{"formula": "In2Al3As4Sb", "sg": "I-4m2", "case": "neutral As vacancy (site 1 of 2), 30-atom cell", "xc": "r2SCAN meta-GGA", "average displacement of first-nearest-neighbor atoms away from the defect site [Å]": -0.140, "max. displacement of host atoms [Å]": 0.853}
{"formula": "Pd8Zn2As", "sg": "Immm, no. 71", "case": "(001) surface plane, 13.2 Å thick layer", "xc": "DFT (PBEsol)", "mean density of states in a window of roughly ±0.2 eV centred on EF [states/eV per atom]": 0.484}
{"formula": "Hf2NbAg", "sg": "P4/mmm, no. 123", "case": "(110) surface plane, 7.1 Å thick layer", "xc": "r2SCAN meta-GGA", "surface energy [J m-2]": 1.94}
{"formula": "VHf4TaC6", "sg": "P1, no. 1", "case": "neutral point defect Va_C (next to 4 Hf and 2 V), 36 atoms per supercell, pure elements as reference", "xc": "r2SCAN meta-GGA", "E_f [eV]": 0.47}
{"formula": "TaWMo4P6", "sg": "P1, no. 1", "case": "neutral point defect Va_Mo (site 2 of 4), 36 atoms per supercell, pure elements as reference", "xc": "r2SCAN meta-GGA", "E_f [eV]": 2.11}
{"formula": "LaNiO6At", "sg": "P312, no. 149", "case": "neutral point defect F_i, periodic cell with 27 atoms", "xc": "r²SCAN+rVV10", "total spin moment ms of the cell [μB]": 1, "largest atomic spin magnetic moment [μB]": 0.141}
{"formula": "Ti2Ni2AlBi", "sg": "I-42d, no. 122", "xc": "HISS+SOC", "calculated minimum direct band gap [eV]": 0.611, "hole effective mass mh* harmonically averaged over directions [m0]": 0.863}
{"formula": "MnAl5", "sg": "P2_1/m, no. 11", "case": "point defect Sn_Al (site 4 of 4), 1-in-30 replacement", "xc": "r2SCAN meta-GGA", "mean density of states in a window of roughly ±0.4 eV centred on EF [states/eV per atom]": 0.454}
{"formula": "PrSF", "sg": "P4/nmm, no. 129", "case": "(100) surface plane, 5.8 Å thick layer", "xc": "HSE06 hybrid DFT", "E_vac − E_CBM [eV]": 3.27}
{"formula": "Zr2InAl", "sg": "P4/mmm", "case": "(110) surface, 6.5 Å film", "xc": "DFT-LDA", "remark": "doubtful: it includes the strain energy of another functional's geometry", "surface energy [J m-2]": 1.68}
{"formula": "Co8NiB2Si4", "sg": "I-42m, no. 121", "case": "neutral point defect Va_Co, periodic cell with 30 atoms", "xc": "MS0", "mean density of states in a window of roughly ±0.4 eV centred on EF [states/eV per atom]": 0.675}
{"formula": "SnSe2", "sg": "Fdd2", "xc": "WC", "calculated band gap Eg [eV]": 1.29, "measured": "SnSe2 (phase not stated): band gap 1.0 eV (indirect, bulk)"}
{"formula": "MgYCu", "sg": "C2/m, no. 12", "case": "point defect Sn_Mg, 1-in-12 replacement", "xc": "r2SCAN meta-GGA", "a [Å]": 10.34, "lattice parameter b [Å]": 3.992, "c-axis length [Å]": 7.508, "average bond length at the dopant site (11 nearest neighbors) [Å]": 3.146, "ΔV_atom/V_atom [%]": -0.363}
{"formula": "Mo3Co", "sg": "Pm-3n", "case": "Fe substituting for Co, 1 in 8", "xc": "DFT (PBEsol)", "mean density of states in a window of roughly ±0.4 eV centred on EF [states/eV per atom]": 1.097, "spin polarization around the Fermi energy [%]": -12.01, "total spin moment ms of the cell [μB]": 10.61, "largest atomic spin magnetic moment [μB]": 1.889}
{"formula": "SrAu2Sn2", "sg": "P21/m", "case": "(010) surface, 9.2 Å film", "xc": "MS1", "remark": "doubtful: it includes the strain energy of another functional's geometry", "surface energy [J m-2]": 0.70}
{"formula": "CrSi2-type tantalum digermanide", "case": "(11-20) surface plane, 4.1 Å thick layer", "xc": "vdW-DF3-opt1", "remark": "doubtful", "mean density of states in a window of roughly ±0.2 eV centred on EF [states/eV per atom]": 0.549}
{"formula": "MoMnGaC", "sg": "P-3m1, no. 164", "xc": "DFT (PBEsol)", "minimum optical phonon frequency ω_min at the Γ point (imaginary modes negative) [cm-1]": 83.24}
{"formula": "germanium monophosphide (GeP)", "sg": "R3m, no. 160", "case": "nanosheet, thickness of 2 layers", "xc": "r²SCAN+D3(BJ)", "cleavage energy [J m-2]": 0.32}
{"formula": "NbSiSe", "sg": "P4/nmm, no. 129", "case": "neutral point defect Va_Nb, 48 atoms per supercell, pure elements as reference", "xc": "rVV10", "E_f [eV]": 2.12}
{"formula": "Mg3PtAl3Ge2", "sg": "P-62m, no. 189", "xc": "DFT (PBEsol)", "remark": "without LO-TO splitting", "maximum zone-center phonon frequency (no LO-TO splitting) [cm-1]": 341}
{"formula": "ordered Ba3Si0.5Ge0.5O", "sg": "I-42m, no. 121", "xc": "MACE-MPA-0 (machine-learned potential)", "mean atomic volume [Å^3/atom]": 31.5}
{"formula": "silver monochloride (AgCl)", "sg": "P4_2/mnm, no. 136", "case": "(100) surface plane, 10.6 Å thick layer", "xc": "HSE12", "E_vac − E_CBM [eV]": 4.15, "measured": "AgCl (Fm-3m): electron affinity 3 eV"}
{"formula": "NiSe", "sg": "P-3m1", "xc": "rVV10", "mean density of states in a window of roughly ±0.2 eV centred on EF [states/eV per atom]": 0.912, "mean Fermi velocity ⟨vF⟩ [10⁵ m/s]": 3.449}
{"formula": "Ni2AgCu5", "sg": "Pmm2, no. 25", "case": "(110) surface plane, 8.3 Å thick layer", "xc": "r2SCAN meta-GGA", "surface energy [J m-2]": 1.53}